Calculated properties

| Crystal | Space group | System | Method | Computed band gap [eV] |
|---|---|---|---|---|
| CoPtPd₂Si₄ | Pm | -2% [010] uniaxial strain | LDA | 0.0 |